1. CaLaIrCu (space group Amm2): MS1 energy of formation -0.35 eV per atom
2. Cu2ZnIn2Se5 (space group Cm): SevenNet-0 (machine-learned potential) volume 25.1 Å³ per atom
3. Ra2ErMoO6 (space group Fm-3m, cubic): PBEsol density 9.063 g/cm³, mean distance to the nearest neighbour 2.191 Å, lattice constant a 8.409 Å, mean distance from the Er site to its 6 nearest neighbours 2.245 Å
4. VRuNiAu (space group Pmmm, orthorhombic): PBEsol (remark: without LO-TO splitting) top optical phonon 243 cm⁻¹
5. CoPtF6 (space group R-3), -1.6% biaxial strain in the (10-10) plane: PBEsol (remark: without LO-TO splitting) top optical phonon 555 cm⁻¹
6. ordered Mg0.25Hg0.75Te (space group P-43m, cubic): r2SCAN volume 35.1 Å³ per atom
7. In5As2Sb3 (space group R3m): r2SCAN+D4 energy of formation -0.26 eV per atom
8. fluorite CdF2 (space group Fm-3m, cubic): HSE06+BSE refractive index at 589 nm with excitons 1.704 [experiment: refractive index = 1.55 (at 589 nm)]